Calculated properties

At the PBEsol level, a neutral Vac_Ru center in MgRuIrSn intermetallic [No. 216] (relative to the pure elements, supercell of 32 atoms) shows a ΔE_f of 0.05 eV.
At the PBEsol level, a neutral Ga vacancy (site 4 of 4) in Ga2AlP3 [Cm] (36-atom cell, from the pure elements) (remark: doubtful) shows a ΔE_f of 4.52 eV.
According to PET-OMat-S (machine-learned potential), a neutral Nb_Ta center (site 2 of 2) in tantalum niobium phosphide (TaNb2P3) [No. 8] (relative to the pure elements, supercell of 48 atoms) has a ΔE_f of -0.12 eV.
According to PBEsol, AgAu3Hg4Se4 [P-1] has a density of 9.827 g/cm³, a mean nearest-neighbour distance of 2.478 angstrom, a lattice parameter a of 6.254 angstrom, a b of 7.003 angstrom, a unit-cell edge length c of 7.531 angstrom and an average bond length from Se to its 3 closest atoms of 2.482 angstrom.
According to HSE06, an As_Si center (site 2 of 3) in GeSi6 [No. 141] (4.17% As-doped) has a theoretical largest gap near E_F of 0.551 eV and a theoretical energy gap between occupied and unoccupied states of 0.000 eV.
At the MACE-MPA-0 (machine-learned potential) level, scandium hafnium silicide (ScHf2Si2) [No. 127] shows an enthalpy of formation of -0.77 eV/atom.
At the r2SCAN+SOC level, a neutral Vac_Ga center (5-fold site) in barium gold gallium germanide (Ba2AuGa3Ge4) [No. 115] (30 atoms per supercell) shows a density of electronic states g(E) within roughly 0.4 eV on either side of the Fermi level of 0.353 states/eV per atom.
According to r2SCAN, LiH3Se2O6 [P1] has a theoretical largest gap near E_F of 4.799 eV and a theoretical energy gap between occupied and unoccupied states of 4.799 eV. When LiH3Se2O6 (Pc) is measured, the optical gap is 4.9 eV (single crystal, 298 K, approximate value, optical absorption edge).
According to HSE06, BaCaZnIn intermetallic [No. 216] (remark: doubtful: it includes the strain energy of another functional's geometry) has an enthalpy of formation of -0.29 eV/atom.
At the rMS-RPBEl level, an isolated sheet of NbS3SeW shows a density of electronic states g(E) within roughly 0.4 eV on either side of the Fermi level of 0.412 states/eV per atom.
At the r2SCAN level, a neutral Na-on-Hg antisite in NaHgSe [C2/m] (24-atom cell, from the pure elements) shows a ΔE_f of -0.19 eV.
According to r2SCAN, calcium lanthanum yttrium carbide (CaLa3Y4C16) [No. 107] has a density of 4.519 g/cm³, a mean nearest-neighbour distance of 1.699 angstrom, a lattice parameter a of 5.388 angstrom, a unit-cell edge length c of 25.43 angstrom, an average bond length from La to its 10 closest atoms of 2.745 angstrom and an average bond length from Ca to its 10 closest atoms of 2.730 angstrom.